Computed values

A Zn atom (bonded to 4 O at 1.87 to 2.08 Å) in a-In–Ga–Zn–O with cation ratio In:Ga:Zn = 1:1:2 (defect-free, quenched sample 4) was studied in r2SCAN (remark: such values missed their lab check; a learned potential made the glass), where its electric quadrupole interaction constant C_Q(⁶⁷Zn) equals -26.8 MHz and its asymmetry η<sub>Q</sub> of the quadrupole coupling tensor equals 0.47.
Mg-Ge co-doped wurtzite GaN with 12.5% Mg and 12.5% Ge on the cation sites (stress-free, one quasi-random Ga36Mg6Ge6N48 cell, single domain) was studied in r2SCAN+rVV10 (remark: not checked against measurements), where its elastic stiffness coefficient c11 (Voigt notation) equals 337 GPa, its elastic stiffness coefficient c12 (Voigt notation) equals 128 GPa, its elastic stiffness coefficient c13 (Voigt notation) equals 95 GPa, its elastic stiffness coefficient c33 (Voigt notation) equals 360 GPa and its elastic stiffness coefficient c44 (Voigt notation) equals 91 GPa.
F at an interstitial site (F<sub>i</sub>) in monoclinic hafnium(IV) oxide (P2<sub>1</sub>/c) (net spin 1 μB at charge 0 and 0 μB at charge -1, in a metastable form at charge 0) was studied in HISS (remark: such values missed their lab check), where its reorganisation energy λ for q = 0, starting at the q = -1 equilibrium geometry equals 1.60 eV, its Huang–Rhys factor in charge state 0, starting from the geometry of charge state -1 equals 48, its effective phonon energy ħΩ in charge state 0, along the 0/-1 configuration coordinate equals 29 meV, its reorganisation energy λ for q = -1, starting at the q = 0 equilibrium geometry equals 1.79 eV, its Huang–Rhys factor in charge state -1, starting from the geometry of charge state 0 equals 51 and its effective phonon energy ħΩ in charge state -1, along the 0/-1 configuration coordinate equals 31 meV.
An O atom (in C3H7AlO; bonded to C and Al; accepting an H bond from O) of the adsorbed product of the step O-H* + O-AlMe(OiPr)* → (O)2Al(OiPr)* + CH4 (earlier: AlMe2(OiPr) monomer binds at O-H and loses Me as CH4) on amorphous SiO<sub>2</sub> bearing 4.1 OH groups per square nanometer (coverage 0.69 per nm²) was studied in HSE06 ΔSCF on r2SCAN+rVV10 geometries (remark: not checked against measurements; one small patch, and a learned potential made the glass; the surface is metastable, as it has a lower form; the product may have lower forms), where its O 1s core-level shift (CLS) referenced to the O with bonded neighbors C and Al in the free Me2Al(OiPr) molecule equals 0.73 eV.
Within r2SCAN on r2SCAN+rVV10 geometries, an m-ZrO<sub>2</sub> (-111) slab in vacuum (P21/c, 6 cation layers) (bare, doped with 2 Y for Zr and 1 O vacancy per 44 Å² cell, dopants in the middle layers) (remark: not checked against measurements) is found to have a dopant solution energy (bixbyite Y<sub>2</sub>O<sub>3</sub> consumed, monoclinic ZrO<sub>2</sub> formed) of 0.708 eV per Y and a magnitude of the dopant-induced change in the vacuum potential step across the slab of 0.40 eV.
Within ωB97M-V//ωB97X-D3(BJ), the reactant complex of the gas-phase abstraction Pt(CH3)2(cod) + Cl → Pt(CH2)(CH3)(cod) + HCl (doublet; cod: 1,5-cyclooctadiene) (remark: not checked against measurements) is found to have an enthalpy relative to the separated reactants at 298 K of -141.0 kJ/mol.
Within LC-ωPBE-D3(BJ)/SMD//B3LYP-D4, Y-O bond breaking by H2O in the water-solvated Y(OH)<sub>2</sub>(H<sub>2</sub>O)-OY(OH)<sub>2</sub>(H<sub>2</sub>O) cluster model of Y<sub>2</sub>O<sub>3</sub> (3 further explicit waters, in pure water, hydrolysis) (remark: this method missed its lab check; in ωB97M-V/SMD it lies below a neighboring minimum, so is no barrier from that side; includes the metal's uptake of water; the metal may hold too few waters; forms with a further bridge, which can be much lower, were left out) is found to have a free energy barrier to Y–O bond breaking measured from the isolated reactants at 25 °C of -6.8 kJ/mol.
Within optB88-vdW//rev-vdW-DF2, an adlayer of CHC on Al-terminated Al3Ta(110) (1.4 nm² cell) (remark: not checked against measurements; the surface itself rearranges; may be far too high, as forms that rebuild the surface were set aside) is found to have an E<sub>form</sub> per adsorbate (mean, 10.8 nm⁻², reference states CH<sub>4</sub>(g), H<sub>2</sub>(g)) of 3.51 eV.
Within HSE06 on r2SCAN geometries, an O atom (bonded to 2 In and 2 Zn at 1.95 to 2.26 Å) in a-In–Ga–Zn–O with cation ratio In:Ga:Zn = 4:2:3 (defect-free, quenched sample 2) (remark: such values missed their lab check; a learned potential made the glass) is found to have a C_Q (e²qQ/h) of ¹⁷O of -2.12 MHz.
CN(ads) on Ru(10-15) was studied in rev-vdW-DF2, where its shortest adsorbate-to-substrate C–Ru bond distance equals 2.06 Å, its shortest adsorbate-to-substrate N–Ru bond distance equals 2.06 Å and its C-N bond length of the adsorbed species equals 1.31 Å.
gaseous ScCl3(NCMe) (name: (acetonitrile)trichloroscandium) was studied in binary-encounter-Bethe (BEB) theory on Hartree-Fock orbitals with an ωB97M-V threshold (remark: not checked against measurements; Hartree-Fock's electronic state may differ from DFT's), where its total EI cross section (100 eV) equals 17.7 Å², its total EI cross section (200 eV) equals 13.9 Å², its total EI cross section (500 eV) equals 8.13 Å² and its total EI cross section (1000 eV) equals 4.92 Å².
Within r2SCAN+rVV10, layered hexagonal Al<sub>0.75</sub>Sc<sub>0.25</sub>N alloyed with Gd (16.7% of the cation sublattice), flat layers imposed (stress-free, one quasi-random Al28Sc12Gd8N48 cell) is found to have an effective CN of Al of 4.1, an average bond length of Al of 1.978 Å, an effective CN of Gd of 4.8, an average bond length of Gd of 2.271 Å, an effective CN of Sc of 4.7 and an average bond length of Sc of 2.127 Å.
the elementary step CH<sub>2</sub>CO* + * → CH<sub>2</sub>* + CO* on W(110) was studied in rev-vdW-DF2 (remark: not checked against measurements), where its reaction energy at infinite separation of the adsorbed species equals -0.12 eV.
Within r2SCAN+rVV10, one Cu adatom on 2% biaxially tensile-strained free-standing monolayer 1H-MoS<sub>2</sub> with two S vacancies, one on each face, as near as they can be (remark: this method missed its lab check) is found to have a binding energy at the most stable site, relative to the free atom (positive = bound) of 3.34 eV, a transition-state energy for penetration relative to the free atom of -1.47 eV, an energy of the Cu atom at its global minimum site, bulk Cu as reference of 0.79 eV, a transition-state energy for passing through the sheet, relative to bulk Cu of 2.66 eV, a ΔE<sub>min</sub> (ref. adatom on pristine sheet) of -1.40 eV and an energy difference between the penetration transition state and an adatom on the pristine sheet, positive if the transition state is higher of 0.48 eV.
Within HSE06, interstitial H near the interface of amorphous Al2O3 on β-Ga2O3(-201) (1.2 Å into the amorphous Al2O3 from interface 2, bonded to 1 O at charge +1, bonded to 1 Ga at charge -1) (remark: one site in one model) is found to have a net spin magnetic moment in charge state -1 of 0.00 μ_B, a nearest-neighbor distance of the H atom, to Ga, charge state -1 of 1.575 Å and a net atomic charge on the H atom from IAO population analysis, charge state -1 of -0.18 e.
Within r2SCAN, a H–H defect pair (H<sub>i</sub>–H<sub>i</sub>) in diamond-cubic germanium (at the measured lattice, charge 0, Cs symmetry, local vibrational mode: the highest of 4, mainly a stretch of H-H) (remark: the cell may be too small) is found to have a v = 0 → 1 transition wavenumber in this mode's one-dimensional anharmonic potential of 3729 cm^-1, an anharmonic first-overtone frequency of 7120 cm^-1, a ν<sub>anh</sub>(0→1) with D replacing both H of 2706 cm^-1, an anharmonic isotopic frequency ratio ν_H/ν<sub>D</sub> of 1.378 and a percentage change in wavenumber from harmonic to anharmonic of -7.9 %.
A F–vacancy defect pair (F<sub>O</sub>–Vac<sub>Sn</sub>) in cassiterite (tin(IV) oxide) (charge -2, spin 1/2, about C1 symmetry, nucleus: Sn with 6 O at 1.93 to 2.12 Å, 2.1 Å from the atom with the most spin) was studied in DD-PBE0 on HSE06 geometries, where its integrated spin magnetization in the atom's Voronoi volume equals -0.005 electrons.
Within RPBE on rescaled rev-vdW-DF2 geometries, a single Br-for-Ni substitution 3.8 Å under the terminating Si plane of NiSi<sub>2</sub>(111) (Br relaxes off the site) (remark: the same calculation in rev-vdW-DF2 missed its lab check on pure metals) is found to have a substitution energy with Br referenced to HBr(g) − ½ H<sub>2</sub>(g) and Ni to ferromagnetic bulk Ni of 6.43 eV.
an isolated pair of neutral Be and Cu atoms (lowest electronic state found, spin-unrestricted) was studied in scalar-relativistic PBE0 (remark: unlike r2SCAN's), where its N↑ − N↓ at 0.6 Å separation equals 1.
Within ωB97M-V//ωB97X-D3(BJ), the breakup of the free negative ion Sb(OH)⁻ into separated Sb and OH⁻ fragments (remark: not checked against measurements) is found to have an energy of dissociation at 0 K of 2.44 eV.
Within r2SCAN+rVV10, wurtzite AlN with Mg on 16.7% of the cation sites and Ti on 16.7% of the cation sites ((0001) film at +2% biaxial strain, one quasi-random Al32Mg8Ti8N48 cell) (remark: not checked against measurements) is found to have an a lattice parameter of 3.249 Å and a c-axis lattice parameter of 4.901 Å.
an intact O<sub>2</sub> molecule in the interstitial space of amorphous In–Ga–Zn oxide (In/Ga/Zn = 1/3/6) (mean over sites beside voids) was studied in HISS (remark: a learned potential made the glass; not checked against measurements, and a related check on crystals missed), where its U_eff equals 0.04 eV.
The initial uptake of trichloro(cyclopentadienyl)hafnium after the inhibitor bis(dimethylamino)dimethylsilane (100 Pa; a layer with a one-molecule gap in each cell wherever it stays) on clean W(110) vs. a-Si<sub>3</sub>N<sub>4</sub>, σ(NH<sub>2</sub>) = 4.3 nm⁻², σ(NH) = 4.3 nm⁻² (precursor at 10 Pa) was studied in transition-state theory on r2SCAN+rVV10 (no better than guessing on published processes) (remark: this method missed its lab check on sticking probabilities; first steps on ideal surfaces, not a film's selectivity; one patch of a glass that a learned potential made; the slab has a lower form; this approach missed its lab check on selectivity; uptake on W(110) may be too high), where its base-10 logarithm of the uptake rate on W(110) relative to Si<sub>3</sub>N<sub>4</sub> at 150 °C equals 0.8, its base-10 logarithm of the uptake rate on W(110) relative to Si<sub>3</sub>N<sub>4</sub> at 250 °C equals 1.7 and its base-10 logarithm of the uptake rate on W(110) relative to Si<sub>3</sub>N<sub>4</sub> at 350 °C equals 2.5.
Within binary-encounter-Bethe (BEB) theory on Hartree-Fock orbitals with an ωB97M-V threshold, gaseous Sn(OH)(dmap) (name: (1-dimethylamino-2-propoxo)(hydroxo)tin) (remark: not checked against measurements) is found to have a total EI cross section (10 eV) of 0.421 Å², a total EI cross section (12 eV) of 1.06 Å², a total EI cross section (15 eV) of 2.76 Å², a total EI cross section (20 eV) of 7.11 Å², a total EI cross section (30 eV) of 14.0 Å² and a total EI cross section (50 eV) of 20.0 Å².